Computed values

reaction [SiO2(OH)2]²⁻ + C4H6O5 ⇌ [Si(C4H3O5)(OH)3]²⁻ + H2O in aqueous solution, ligand, in any protonation state: L-malate
functional: ωB97M-V/SMD//B3LYP-D4 with no outer waters
remark: not checked against measurements, and ωB97M-V/SMD's mean absolute error on binding constants is 8.1 log units
log K at 25 °C: 24.4
standard Gibbs free energy change for the reaction at 25 °C: -139.2 kJ/mol

indium gallium oxide (amorphous, 3 In per 1 Ga), O atom (bonded to 3 In and 1 Ga; 3.52 Å from the defect) at an O vacancy (charge 0; the missing O was bonded to 1 In and 2 Ga; nearest metals Ga at 2.0 Å, In at 2.0 Å, Ga at 2.7 Å, Ga at 3.2 Å and In at 3.5 Å)
functional: r2SCAN meta-GGA
remark: such values missed their lab check; a learned potential made the glass
oxygen-17 quadrupolar coupling C_Q: -2.48 MHz
quadrupole asymmetry parameter η: 0.85

hydroxylated monoclinic HfO2(-111), with 2.3 terminal OH and 2.3 bridging OH per nm², F atom (bonded to Hf of the surface; accepting an H bond from O; one of 2 alike) of reacted F2 (split into 2 × F (on Hf)), coverage 0.76 per nm²
functional: r2SCAN on r2SCAN+rVV10 geometries
remark: other products may be lower
Q_Bader of F (ground state): -0.73 e
Bader atomic charge q(F) in the core-hole final state, hole charge counted: 0.02 e
adsorbate's uptake of Bader electrons in response to core ionisation (overstates the charge transfer): 0.26
peak-to-peak variation of the initial-state fluorine 1s shift among like atoms: 0.11 eV

Ge in place of one Nb atom 0.7 Å below the Si-terminated NbSi2(10-12) surface, Ge relaxes off the site
functional: BEEF-vdW on rescaled rev-vdW-DF2 geometries
remark: the same calculation in rev-vdW-DF2 missed its lab check on pure metals; a host atom moved far off its site
Ge-for-Nb substitution energy vs. solid germanium and niobium: 1.87 eV
solute segregation energy (zero at the corresponding site 4.1 Å deep, negative where this site is more stable): -2.61 eV

gaseous GeH2(NMe3), name: dihydrido(trimethylamine)germanium
functional: B2GP-PLYP-D3(BJ)//ωB97X-D3(BJ)
remark: not checked against measurements
vertical ionisation energy (VIE): 7.50 eV
adiabatic ionization energy (AIE): 6.85 eV
AEA (anion consists of loosely bound fragments): -0.06 eV
VDE of the anionic complex of weakly interacting fragments: 1.19 eV

Σ15 (5-12)[11-2] symmetric tilt grain boundary in CsCl-type NiAl
functional: r2SCAN meta-GGA
closest Al-Al approach: 2.72 angstrom
closest Al-Ni approach: 2.27 angstrom
closest Ni-Ni approach: 2.45 angstrom

P_Si at the CoSi2(111) (Si-terminated)/TaN(0001) (WC-type, Ta-terminated) coincidence interface, interfacial solute density of one atom per 0.86 nm², 7:12 surface cells in coincidence at 10.9°, TaN side strained by -2.2% and -2.2%
functional: r2SCAN meta-GGA
remark: this method missed its lab check; an idealized interface, with no sites tried inside the TaN; the conductor would break within itself first
Rice-Wang change in work of separation per solute atom, solute on the CoSi2 fracture surface (negative if embrittling): -0.29 eV
change in work of separation per unit area, solute on the CoSi2 fracture surface: -0.05 J/m^2

Lu,Nb-codoped polar orthorhombic ZrO2 (Pca2₁) with 3.12% Lu and 3.12% Nb on the cation sites, zero stress, one Zr30LuNbO64 SQS supercell, coherent switching, oxygen moving across the cation planes, Pbcm pathway
functional: r2SCAN+rVV10
mean anion–cation relative displacement: 0.697 angstrom
effective anion charge averaged over the switching path: -2.02 e

free-standing ZrO2 slab (parent phase: antipolar orthorhombic Pbca, orientation: (010), cation layers: 6), ε∥ = -1.5% (biaxial), both faces clean, (hkl) in the 10.1 × 5.3 × 5.1 Å setting
functional: r2SCAN+rVV10
remark: not checked against measurements
average Bader charge per cation in cation layer 1 from each surface, both sides averaged: 2.59 e
average Bader charge per cation in cation layer 2 from each surface, both sides averaged: 2.67 e
average Bader charge per cation in cation layer 3 from each surface, both sides averaged: 2.67 e

solid Ti(C5H5)(NMe2)2Cl, molecular crystal, SG P21/c, 4 f.u./primitive cell
functional: rev-vdW-DF2
remark: this method missed its lab check on differences between like compounds; this functional's sublimation energies depend on the pseudopotentials
sublimation energy at 0 K without ZPE: 99.5 kJ/mol
latent heat of sublimation at 298 K: 94.6 kJ/mol
energy required to separate the crystal into isolated molecules frozen at their crystal geometry: 106.2 kJ/mol
energy change on relaxing an isolated molecule from its crystal geometry: -6.7 kJ/mol

Si3N4 (amorphous, 4.3 NH2/nm² and 4.3 NH/nm²) with the adsorbate from Mo(cht)(CO)3 → Mo(cht)(CO)2* + CO, reaction Mo(cht)(CO)2* + H2 → Mo(cht)(CO)(H2)* + CO, A = 1.16 nm² per cell
functional: r2SCAN+rVV10
remark: not checked against measurements; its edge-sharing tetrahedra may be unusually reactive; one patch of a glass that a learned potential made; the slab has a lower form
surface reaction barrier starting from the adsorbed state: 2.00 eV
transition-state energy relative to the separated reactants: 1.92 eV
reaction energy with the products still adsorbed, referenced to the separated reactants: 1.30 eV
E(separated products) − E(separated reactants): 1.48 eV
energy of desorption of the volatile product: 0.18 eV

rutile-type TiO2 with 4 Al and 4 Ta substituted on the Ti sublattice per 8-formula-unit cell, most favorable arrangement found, cell and ions relaxed, space group P-421m, axes referred to ideal rutile, a ≤ b
functional: PBEsol on r2SCAN+rVV10 geometries
remark: not checked against measurements
mean Born effective charge Z*aa of Al: 3.11 e
bb component of the Born effective charge tensor averaged over Al sites: 3.11 e
mean cc component of the Born effective charge tensor of Al: 3.96 e
mean Born effective charge Z*aa of Ta: 6.79 e
bb component of the Born effective charge tensor averaged over Ta sites: 6.79 e
mean cc component of the Born effective charge tensor of Ta: 6.48 e

Ge-I, H-H pair (H_{i}–H_{i}), ground-state configuration in each charge state
functional: r2SCAN meta-GGA
relaxation volume of the defect with charge 0: 6.6 Å³
lower bound over defect orientations of the formation energy change per unit tensile biaxial strain in the (001) plane, defect charge 0: -41 meV/%
(dE_f/dε_∥)_max over orientations, (001) biaxial strain, tension positive, q = 0: -37 meV/%
dE_f/dε for uniaxial stress ∥ [110] (ε > 0 in tension, q = 0, min. over orientations): -20 meV/%
strain sensitivity of the defect formation energy under [110] uniaxial tensile stress, signed maximum over orientations (q = 0): -18 meV/%

gas-phase dissociative ionization e⁻ + SbCl2(OMe) → SbCl2⁺ + OCH3 + 2 e⁻
functional: PBE0-D3(BJ)//ωB97X-D3(BJ)
remark: not checked against measurements
thermodynamic threshold (T = 0 K): 11.26 eV

amorphous In-Ga-Zn-O (In:Ga:Zn = 1:4:1), H atom (neighbours Zn at 1.70 Å (which has 3 O), In at 2.04 Å (4 O); nearest O at 2.66 and 2.71 Å) at an O vacancy holding one H (charge 0; as H on metal; the missing O was bonded to 1 In, 1 Ga and 1 Zn; nearest metals Ga at 1.7 Å, In at 1.8 Å, Zn at 2.1 Å, Ga at 3.5 Å and Zn at 3.6 Å)
functional: LAK on r2SCAN geometries
remark: not checked against measurements; a learned potential made the glass; it may ionize in a larger cell; this form is never the stable one in HSE06
isotropic part of the ¹H hyperfine tensor: 280 MHz
smallest-magnitude principal value of the ¹H hyperfine tensor: 275 MHz
second-strongest principal hyperfine coupling to the hydrogen-1 nucleus: 277 MHz
largest-magnitude principal value of the ¹H hyperfine tensor: 288 MHz

interstitial H in amorphous In-Ga-Zn oxide (In:Ga:Zn = 2:3:1)
functional: HISS
remark: a learned potential made the glass; not checked against measurements
sample-to-sample standard deviation of the transition level ε(+1/-1) between the lowest-energy sites of the respective charge states, with only the hydride counted at q = -1: 0.13 eV